Within PBEsol, Si: the Si(001) surface with 2 N and 2 H added, structure 8ad2dd is found to have a net change in energy since the start of -1.90 eV.